DFT results

formula & system & functional & remark & E_mix (reference: Ga2TeSe and Ga2TeS sheets of the same type) [meV atom⁻¹] \\
\hline
Ga6Te3Se2S & sheet & LDA & doubtful: the cell and its end members may not have kept one structure & -2.105 \\